{"compound": "a-GaZnO (Ga:Zn = 1:1)", "system": "O atom (bonded to 1 Ga and 3 Zn; 3.01 Å from the defect) at interstitial H (charge -1; as H on metal; nearest metals Ga at 1.6 Å, Zn at 2.4 Å, Ga at 3.0 Å, Ga at 3.2 Å and Zn at 3.3 Å)", "method": "r2SCAN", "remark": "not checked against measurements; a learned potential made the glass; usually not the lowest form at this charge; without the cell's charged background, about 0.2 eV higher per unit of positive charge; with the core hole its sign may differ", "O 1s BE shift (initial state only) vs. mean O BE of the defect-free film [eV]": 0.01, "initial-state O 1s core-level binding energy shift relative to the same atom in the defect-free structure [eV]": -0.01}
{"compound": "amorphous InGaZnO4 (cooled at 270 K/ps)", "system": "O atom (bonded to 1 In, 1 Ga and 2 Zn; 3.00 Å from the defect) at an O vacancy (charge 0; the missing O was bonded to 2 In and 1 Zn; nearest metals Zn at 1.7 Å, In at 1.9 Å, In at 2.4 Å, Zn at 2.9 Å and Zn at 3.1 Å)", "method": "r2SCAN", "remark": "not checked against measurements; a learned potential made the glass; with the core hole its sign may differ", "O 1s BE shift (initial state only) vs. mean O BE of the defect-free film [eV]": 0.27, "initial-state O 1s core-level binding energy shift relative to the same atom in the defect-free structure [eV]": 0.10}